When an O atom (bonded to 3 Ga; 3.84 Å from the defect) at interstitial H (charge -1; as H on metal; nearest metals In at 1.7 Å, Zn at 2.5 Å, Ga at 2.7 Å, Ga at 2.7 Å and Ga at 3.6 Å) in amorphous InGaZnO₄ cooled from the melt at 3 K/ps is calculated with LAK on r2SCAN geometries (remark: such values missed their lab check; a learned potential made the glass; usually not the lowest form at this charge; includes a lasting rearrangement of the glass), the nuclear quadrupole coupling constant C_Q of ¹⁷O is 3.20 MHz.